DFT results

grain boundary diffusion of Ge along the Σ5 (310)[001] symmetric tilt grain boundary in fcc Au was studied in RPBE (remark: the same calculation in r2SCAN missed its lab check; may depend on the cell's width), where its ΔE for moving the solute from its most stable bulk Au site to the segregation site (negative = downhill) equals -0.46 eV.